Calculated properties

RbCdClBr2 (space group No. 11) by DFT (r2SCAN) → theoretical band gap 3.6 eV
Al6SbAs5 (space group Cm) by optB86b-vdW (remark: doubtful: it includes the strain energy of another functional's geometry) → formation energy -0.2 eV per atom